Calculated properties

Mg2ZnSnSe4 [#121] by PBEsol → average electron effective mass 0.54 m₀
In4AlP4Sb (010) surface [#44], film thickness 8.4 Å by PBEsol → γ_surf 0.6 J/m2
Sr5Ca2 (001) surface [#15], film thickness 5.3 Å by WC → vacuum work function 1.3 eV
WAs2 (tungsten diarsenide) [#12] by r2SCAN+SOC → near-Fermi-level density of states (DOS, window half-width ≈ 0.2 eV) 0.349 states/eV per atom
Fe5Co2Pt2Ni [#99] by PBEsol → magnetization M 1.8 Bohr magnetons per atom
keithconnite (Pd20Te7), Pd-site Ag (site 3 of 4), sublattice concentration 1/20 by vdW-DF-cx → near-Fermi-level density of states (DOS, window half-width ≈ 0.4 eV) 0.447 states/eV per atom
CdInPS [#160] by HSE06 → calculated VBM–CBM gap 1.6 eV
Ti5Ga11 [#99], Ti-site Mo (site 1 of 5), 10% Mo doping by r2SCAN → length of lattice vector a 3.851 angstrom, unit-cell edge length c 16.52 angstrom, ⟨d⟩ from the doped site to its 12 NNs 2.809 angstrom, ΔV/V (per-atom volumes) -0.496 %
TiNbAlN [#187] by r2SCAN → E_f -1.1 eV atom⁻¹
TaNb2Mo5 [#139] by r2SCAN → length of lattice vector a 4.527 angstrom, unit-cell edge length c 12.81 angstrom, density 10.71 g/cc, average nearest-neighbor distance 2.766 angstrom, min. internuclear distance 2.763 angstrom
Ti4C2SbP [#187], Sb-site Pb, sublattice concentration 1/4 by vdW-DF3-opt1 → near-Fermi-level density of states (DOS, window half-width ≈ 0.4 eV) 0.479 states/eV per atom
MnPd12Au3 [#123] by r2SCAN+rVV10 → near-Fermi-level density of states (DOS, window half-width ≈ 0.4 eV) 1.030 states/eV per atom, largest local magnetic moment (spin contribution) 4.269 μB
HfSn2SiO8 [#119], neutral Hf vacancy, 48-atom supercell, referenced to the pure elements by r2SCAN → formation energy E_f 18.3 eV
HfTiSiGeO8 [#44] by SevenNet-0 (machine-learned potential) → E_f -2.6 eV atom⁻¹
C15 NbCo2 [#227], Nb-site Bi, sublattice concentration 1/8 by r2SCAN → substitution energy 1.7 eV
LiSn3BiTe5, film, in (11-20) orientation,, ca. 9 Å thick, in the ordered crystal's own setting, outermost Sn sites occupied by Pb by HSE06 → calculated minimum direct band gap 0.925 eV
BaSr3Au4Sn2 [#5] by SCAN+rVV10 → near-Fermi-level density of states (DOS, window half-width ≈ 0.4 eV) 0.330 states/eV per atom
YGaGe [#156], neutral Y vacancy, 24-atom supercell by HSEsol → near-Fermi-level density of states (DOS, window half-width ≈ 0.4 eV) 0.237 states/eV per atom
Sr2AuN [#160] by HSE06 → E_f -0.6 eV atom⁻¹
TaWCr2 [#225], neutral Cr vacancy, 32-atom supercell by BEEF-vdW → near-Fermi-level density of states (DOS, window half-width ≈ 0.4 eV) 0.764 states/eV per atom
KAsS3 [#1], S-site Cl (2-fold site), sublattice concentration 1/18 by LDA (remark: doubtful: it includes the strain energy of another functional's geometry) → substitution energy 0.5 eV
KPdH [Cmcm], (100) surface, 13.6 Å film by HSE06 → γ_surf 0.3 J/m2
Sc2PTe2 [#166], isolated sheet, 3-layer slab by HSE06+D3(BJ) → calculated VBM–CBM gap 0.0 eV
Hf2Ta3NbW2Si4 [#6] by PBEsol → atomic volume 16 Å³ per atom
CaMgGa2 (110) surface [#225], film thickness 4.9 Å by PBEsol → γ_surf 0.7 J/m2
TaMo4CN4 [#156], C-site O, sublattice concentration 1/4 by PBEsol → substitution energy -0.4 eV
ScTi3 (001) surface [#59], film thickness 10.4 Å by HSE06 → calculated VBM–CBM gap 0.0 eV
Bi2Se2Te [#160], isolated sheet, 2-layer slab by r2SCAN+D3(BJ) (remark: doubtful) → VBM depth below vacuum 5.1 eV
Co3AlSi5 [#15] by r2SCAN+rVV10 → calculated VBM–CBM gap 0.0 eV
EuPd3 [Pm-3m], (111) surface, 7.1 Å film by PBEsol → magnetization M 1.6 Bohr magnetons per atom
V6MoFe [#123], neutral Mo vacancy, 32-atom supercell, referenced to the pure elements by MACE-MPA-0 (machine-learned potential) → formation energy E_f 3.3 eV
Ni2Se3 (10-11) surface [#167], film thickness 7.5 Å by HISS → calculated VBM–CBM gap 0.0 eV